{"compound": "Nb2MoO8", "space_group": "Cmm2", "method": "HSE06 hybrid DFT", "longest distance from O to its first shell of neighbours [Å]": 2.208}
{"compound": "ordered Cd₀.₇₅Zn₀.₂₅S", "space_group": "R-3m, No. 166", "method": "HSE06 hybrid DFT", "calculated band gap [eV]": 1.1}
{"compound": "AlCuNiTi", "space_group": "P-3m1, No. 164", "method": "HSE06 hybrid DFT", "volume [Å³ per atom]": 14}
{"compound": "ZnCaSr₄", "space_group": "P4/mmm, No. 123", "system": "ε_biax = -3.6% in the (001) plane, all other strains zero", "method": "HSE06 hybrid DFT", "calculated band gap [eV]": 0.0}
{"compound": "GaCo₄Mn₃", "space_group": "P4/mmm, No. 123", "method": "MACE-MPA-0 (machine-learned potential)", "elastic constant C44 [GPa]": 142.4, "Poisson's ratio (Hill average)": 0.264, "longitudinal speed of sound in a polycrystal [km/s]": 6.183, "transverse speed of sound in a polycrystal [km/s]": 3.500, "elastic Debye temperature [K]": 507.7}
{"compound": "CaSrBa₂S₄", "space_group": "Imma, No. 74", "method": "HSE06 hybrid DFT", "calculated band gap [eV]": 3.1}
{"compound": "MoCs₃O₃H₃", "space_group": "R3, No. 146", "method": "HSE06 hybrid DFT", "energy of formation [eV per atom]": -1.2}
{"compound": "Ga₈P₄As₃Sb", "space_group": "P3m1, No. 156", "method": "HSE06 hybrid DFT", "calculated band gap [eV]": 0.5}
{"compound": "Sn₂MnMgO₆", "space_group": "R3, No. 146", "method": "r²SCAN+rVV10", "remark": "doubtful: it includes the strain energy of another functional's geometry", "energy of formation [eV per atom]": -2.2}
{"compound": "Co₃Ir", "space_group": "Imm2, No. 44", "system": "under biaxial strain of -0.8% in the (001) plane", "method": "DFT (PBEsol)", "density of states within about 0.2 eV of the Fermi level [states/eV per atom]": 1.139, "mean Fermi velocity [10⁵ m/s]": 2.687, "spin polarisation near the Fermi level [%]": -7.84, "largest spin moment on one atom [μB]": 1.625, "energy relative to the unstrained cell [meV/atom]": 2.589, "mean in-plane stress, positive in tension [GPa]": -4.266}
{"compound": "Cd₂CaAsSb", "space_group": "P3m1, No. 156", "method": "r²SCANh", "calculated smallest direct gap [eV]": 0.592}
{"compound": "Au₂Mg₂Ba", "space_group": "I4/mmm, No. 139", "method": "PBEsol+D3(BJ)", "remark": "doubtful: it includes the strain energy of another functional's geometry", "energy of formation [eV per atom]": -0.6}
{"compound": "Ag₂ScAsS₄", "space_group": "P2/m, No. 10", "method": "r2SCAN meta-GGA", "mean electron mass [electron masses]": 0.20}
{"compound": "Sn₂Pb₃MgS₆", "space_group": "P3m1, No. 156", "method": "r2SCAN meta-GGA", "shear modulus (Hill average) [GPa]": 31.87, "Young's modulus (Hill average) [GPa]": 81.44, "elastic constant C11 [GPa]": 95.77, "elastic constant C12 [GPa]": 39.41, "elastic constant C13 [GPa]": 45.82}
{"compound": "Nb2O5", "space_group": "P-1", "method": "AK13", "hole mass (harmonic mean over directions) [m_e]": 1.228}
{"compound": "ZrSrTeO₆", "space_group": "P312, No. 149", "method": "DFT (PBEsol)", "shear modulus (Hill average) [GPa]": 41.94, "Young's modulus (Hill average) [GPa]": 109.2, "elastic constant C11 [GPa]": 208.4, "elastic constant C12 [GPa]": 108.8, "elastic constant C13 [GPa]": 51.45}